Simulation summary

RuPt in P4/nmm, #129 by MS-PBEl => average volume per atom 14 A^3/atom
Ag$_{2}$HfCl$_{6}$ in R$\bar{3}$, #148 by r²SCAN+SOC => average volume per atom 25 A^3/atom
BaCaMg in I4mm, #107, +2% biaxial strain in the (110) plane by r²SCAN+D3(BJ)-ATM => average volume per atom 43 A^3/atom
Rb$_{2}$HgBr$_{3}$Cl in Cm, #8 by r²SCAN+SOC => average volume per atom 36 A^3/atom